First-principles data

Mg2GeI6 (space group P-31m), at 300 K
functional: r2SCAN+rVV10
frequency ω at which the normalized cumulative κL of 100 nm grains reaches 50%: 35 1/cm
frequency ω at which the normalized cumulative κL of 100 nm grains reaches 90%: 66 1/cm

B₄O₁₂Sc₃Tl (space group R32), T = 600 K
functional: r²SCAN
frequency ω at which the normalized cumulative κL of 100 nm grains reaches 50%: 116 1/cm
frequency ω at which the normalized cumulative κL of 100 nm grains reaches 90%: 348 1/cm

BiAl2SbO8 (space group Cmmm), at 600 K
functional: r²SCAN
frequency ω at which the normalized cumulative κL of 100 nm grains reaches 50%: 125 1/cm
frequency ω at which the normalized cumulative κL of 100 nm grains reaches 90%: 335 1/cm

CoI₁₂Tb₇ (space group R3̄), T = 300 K
functional: r2SCAN+rVV10
frequency ω at which the normalized cumulative κL of 100 nm grains reaches 50%: 22 1/cm
frequency ω at which the normalized cumulative κL of 100 nm grains reaches 90%: 81 1/cm

alarsite (AlAsO₄), T = 300 K
functional: r²SCAN
frequency ω at which the normalized cumulative κL of 100 nm grains reaches 50%: 70 1/cm
frequency ω at which the normalized cumulative κL of 100 nm grains reaches 90%: 252 1/cm

HfMgO₆W (space group P4₂nm), T = 600 K
functional: r²SCAN
frequency ω at which the normalized cumulative κL of 100 nm grains reaches 50%: 75 1/cm
frequency ω at which the normalized cumulative κL of 100 nm grains reaches 90%: 263 1/cm

Nd₂S₂Te (space group P3̄m1), T = 600 K
functional: r2SCAN+rVV10
frequency ω at which the normalized cumulative κL of 100 nm grains reaches 50%: 57 1/cm
frequency ω at which the normalized cumulative κL of 100 nm grains reaches 90%: 115 1/cm

FeO₆SbSr₂ (space group P2₁/c), T = 600 K
functional: r2SCAN+U
frequency ω at which the normalized cumulative κL of 100 nm grains reaches 50%: 95 1/cm
frequency ω at which the normalized cumulative κL of 100 nm grains reaches 90%: 385 1/cm

As₄Cu₂Mg₂Sr₃ (space group P3̄m1), T = 600 K
functional: r²SCAN
frequency ω at which the normalized cumulative κL of 100 nm grains reaches 50%: 69 1/cm
frequency ω at which the normalized cumulative κL of 100 nm grains reaches 90%: 136 1/cm

O₄PrTa (space group P2₁/c), T = 600 K
functional: r²SCAN
frequency ω at which the normalized cumulative κL of 100 nm grains reaches 50%: 78 1/cm
frequency ω at which the normalized cumulative κL of 100 nm grains reaches 90%: 400 1/cm

MgO₂Zn (space group P3m1), T = 300 K
functional: r²SCAN
frequency ω at which the normalized cumulative κL of 100 nm grains reaches 50%: 132 1/cm
frequency ω at which the normalized cumulative κL of 100 nm grains reaches 90%: 339 1/cm

CuHo₃S₇Si (space group P6₃), T = 300 K
functional: r²SCAN
frequency ω at which the normalized cumulative κL of 100 nm grains reaches 50%: 44 1/cm
frequency ω at which the normalized cumulative κL of 100 nm grains reaches 90%: 119 1/cm